First-principles data

Task: estimate the optB86b-vdW on r2SCAN geometries result for vacancy-assisted La migration in Ti$_2$AlN [P6$_3$/mmc, #194] (occupying the Al lattice site, associated with a missing Al atom) (remark: not checked against measurements).
Answer: E$_b$(solute–vacancy), with E$_b$ > 0 for attraction 1.03 eV

Q: What does r2SCAN meta-GGA give for In$_2$O$_3$ (cubic, Ia-3) with 6.25% Se occupancy of the In sublattice (1.9×10²¹ cm⁻³) (r2SCAN cell dimensions of the dopant-free crystal, periodic neutral dopants on 6-coordinate sites with O ligands, local point group 1, spin-orbit effects excluded) (remark: not checked against measurements; another form is close in energy, and other methods may prefer it)?
A: The calculated first moment of the second-lowest in-gap impurity band, measured from the VBM is 0.59 eV, the calculated second-lowest gap impurity band minimum relative to the VBM is 0.30 eV, the calculated top of the second-lowest impurity band in the band gap, measured from the valence band maximum is 0.65 eV, the filling of the second-lowest impurity band in the gap is 100 %, the share on Se of the second-lowest impurity band in the gap is 15 % and the Se-neighbor share of the second-lowest in-gap impurity band is 65 %.